Calculated properties

[ωB97X-D3(BJ)] gaseous IrCp(PH3)⁻, doublet, anion of: (cyclopentadienyl)(phosphine)iridium: smallest iridium–carbon internuclear separation (central atom to ligand) = 2.284 Å, largest Ir–C separation between centre and ligand = 2.325 Å, r(Ir-P) = 2.131 Å, Cp–Ir–P bond angle = 154 deg
[r2SCAN+rVV10//rev-vdW-DF2] reaction Ti(C6H6)* → Ti(cyclo[CCHCHCHCHCH])* + H* on Si-terminated C49-TiSi2(021) (axes a < c < b) (remark: this method puts whole depositions too far uphill): reaction energy with each species adsorbed separately = 0.36 eV
[scalar-relativistic r2SCAN] K–Xe pair (neutral atoms, isolated), lowest electronic state found, spin-unrestricted: twice the total spin projection (2S_z) at 3.25 Å = 1, twice the total spin projection (2S_z) at 3.5 Å = 1, twice the total spin projection (2S_z) at 3.75 Å = 1
[harmonic transition-state theory on optB88-vdW//rev-vdW-DF2] breakdown of CH3C(CH)CH2 already adsorbed on N/Ti-terminated TiN(100) into CH3CCH2* and CH* (remark: the same calculation in rev-vdW-DF2 missed its lab check on barriers): decadic logarithm of the forward rate coefficient in s⁻¹ at 200 °C = -5.8, decadic logarithm of the forward rate coefficient in s⁻¹ at 300 °C = -2.6, decadic logarithm of the forward rate coefficient in s⁻¹ at 400 °C = -0.4, log10 of the reverse rate constant in s⁻¹ at 300 °C, per site at unit coverages = 6.9
[r2SCAN-D4//PBE0-D3(BJ)] the gas-phase reaction SiF(CH3)3 → C2H6 + SiFCH3 (remark: not checked against measurements): reaction enthalpy at 298 K = 271.8 kJ mol⁻¹
[transition-state theory on PBE0-D3(BJ)] the gas-phase reaction Rh(EtCp)(cod) + H2 → RhH(cod) + EtCpH, cod: 1,5-cyclooctadiene (remark: not checked against measurements; the saddle lies below the separated products; oxidative addition wasn't searched): log10(k_obs/s⁻¹) under pseudo-first-order conditions, 100 Pa co-reactant, 200 °C = -11.9, log10(k_obs/s⁻¹) under pseudo-first-order conditions, 100 Pa co-reactant, 300 °C = -9.1, log10(k_obs/s⁻¹) under pseudo-first-order conditions, 100 Pa co-reactant, 400 °C = -7.2
[r2SCAN] aluminum in No. 225, vacancy-mediated jump of one Mg solute atom into an adjacent vacant Al site, 2.83 Å jump with fractional vector 0, 0.5, 0.5 (remark: not checked against measurements): migration energy Em = 0.57 eV
[PBEsol] w-AlN:Y with Y at 8.33% of cation sites, (0001) film at -2% biaxial strain, one quasi-random Al44Y4N48 cell (remark: the same calculation in HSE06 missed its lab check): calculated band gap Eg (counting any defect levels) = 3.62 eV
[rev-vdW-DF2] ZnBr2 in I41/acd (remark: not checked against measurements): harmonic-phonon reaction enthalpy for formation from solid Zn and Br2 gas (298 K, 1 bar) = -1.075 eV/atom
[transition-state theory on HSE06-D3(BJ)//r2SCAN+rVV10] amorphous Ta2O5 surface bearing 4.7 OH groups per nm², reaction O-H* + HfCp(OMe)3 → O-Hf(C5H5)(OMe)2* + MeOH (HfCp(OMe)3 = (cyclopentadienyl)trimethoxohafnium), 1.27 nm² cell, gas at 10 Pa (remark: not checked against measurements; one patch of a glass that a learned potential made; the slab has a lower form; with estimated vibrations): Arrhenius activation energy for desorption of the gaseous product at 250 °C = 0.92 eV, log10[k_des(product) (s⁻¹)] at 250 °C = 10.9
[RPBE//rev-vdW-DF2] RhCp(CO)2 adsorbed on Rh(111) precovered with 10.2 O per nm², 1.57 nm² cell (remark: the same calculation in rev-vdW-DF2 missed its lab check on clean surfaces): energy of adsorption (negative = exothermic) = 0.14 eV
[HSE06] wurtzite AlN in P63mc, Ge on Al's site next to a vacancy of Al, in its lowest form at each charge (remark: not checked against measurements): formation energy change ΔE_form of the defect in charge state 0 for a -1.5% hydrostatic change in cell volume = 70 meV, formation energy change ΔE_form of the defect in charge state 0 for a +1.5% hydrostatic change in cell volume = -83 meV, strain-induced shift in formation energy under -2% in-plane biaxial strain on (001), charge state q = 0 = 128 meV, strain-induced shift in formation energy under +2% in-plane biaxial strain on (001), charge state q = 0 = -230 meV, E_form(ε = -1%) − E_form(ε = 0), uniaxial σ ∥ [100], q = 0, lowest-energy orientation = 8 meV, E_form(ε = +1%) − E_form(ε = 0), uniaxial σ ∥ [100], q = 0, lowest-energy orientation = -57 meV